Computed values

Compound & Symmetry & Case & Theory & Remark & Result \\
\hline
intergranular Ta in bcc Mo (Σ19 (116)[1$\bar{1}$0] symmetric tilt boundary) & - & substituted for Mo, areal solute concentration 3.27 atoms/nm² & PBEsol + Landauer transport & the same calculation in r2SCAN missed its lab check on pure metals' clean boundaries; may not be converged & impurity-induced excess boundary resistance (resistance × area) -0.126 fΩ m²; AR 0.694 fΩ m²; electron reflection coefficient R (mean) 46.9 %; area-normalised Landauer conductance, G/A 0.6763 ×10¹⁵ S/m² \\
the gas-phase reaction BCl2(OSiH3) → BCl2 + OSiH3 & - & - & a collision-limit estimate on r2SCAN-D4//PBE0-D3(BJ) & not checked against measurements & log10 of the upper limit to the high-pressure-limit rate constant (s⁻¹) at 200 °C -45.8; log10 of the upper limit to the high-pressure-limit rate constant (s⁻¹) at 300 °C -34.5; log10 of the upper limit to the high-pressure-limit rate constant (s⁻¹) at 400 °C -26.6 \\
gaseous AuS & - & name: gold monosulfide & PBE0-D3(BJ)//ωB97X-D3(BJ) & not checked against measurements & ionisation energy (vertical) 8.92 eV; first adiabatic ionization energy 8.91 eV; vertical electron affinity 2.28 eV; adiabatic electron affinity (AEA) 2.28 eV; vertical electron detachment energy of the anion 2.28 eV \\
o-hafnium oxide & Pca2$_1$, no. 29 & interstitial S (S$_{i}$) diffusion, path: the lowest for long-range travel along one line, charge +2 & DFT-r2SCAN & a rival form or path lies close; not checked against measurements & lowest eigenvalue of the saddle-point elastic dipole tensor relative to the orientation-averaged ground state (positive for lattice expansion) -5.5 eV; middle eigenvalue of ΔP = P$_{saddle}$ − ⟨P$_{ground}$ state⟩, with ⟨ ⟩ the average over orientations (positive for lattice expansion) 2.4 eV; largest principal value of the saddle-point elastic dipole tensor relative to the orientationally averaged ground-state dipole tensor (positive for lattice expansion) 19.6 eV \\
single-silanol-terminated (101) surface of α-cristobalite SiO$_2$ with a hydroxyl density of 4.9 nm⁻² & - & etch step (*O)3SiBr + HF(g) → (*O)2SiBrF + *OH (HF breaking the Si-O back bond), 1.63 nm² surface cell & rev-vdW-DF2//r2SCAN+rVV10 & r2SCAN+rVV10 missed its lab check on barriers & forward barrier from the adsorbed state 1.50 eV; TS energy relative to isolated reactants 0.93 eV; backward barrier 0.19 eV; overall energy barrier (largest rise from any state to a later one) 1.50 eV \\
amorphous phase of In-Ga-Zn-O with 2:1:1 cation stoichiometry & - & O atom (bonded to 2 In and 1 Ga; 2.67 Å from the defect) at interstitial H (charge +1; as a hydroxyl; nearest metals In at 2.5 Å, Ga at 2.7 Å, In at 2.7 Å, In at 2.8 Å and In at 3.1 Å) & DFT-r2SCAN & such values missed their lab check; a learned potential made the glass & ¹⁷O quadrupolar coupling constant C_Q 5.01 MHz; EFG asymmetry parameter η 0.36 \\
Si(111), with one H on each top Si atom & - & reaction Si-H* + HfCl4 → Si-HfCl3* + HCl (ligand exchange on a hydrogen-ended surface), 1.15 nm² cell & transition-state theory on ωB97M-V//r2SCAN+rVV10 & not checked against measurements & log₁₀ of the first-order rate constant for reaction from the adsorbed state, in s⁻¹, at 300 °C -6.4; log₁₀ of the first-order rate constant for reaction from the adsorbed state, in s⁻¹, at 400 °C -3.5 \\
Ru(CO)$_4$(a) → Ru(CO)$_3$(a) + CO(a) on the (110) face of CsCl-prototype RuSi terminated by both Ru and Si & - & - & RPBE//rev-vdW-DF2 & this method puts whole depositions too far uphill & ΔE$_{rxn}$ (species adsorbed separately) -0.40 eV \\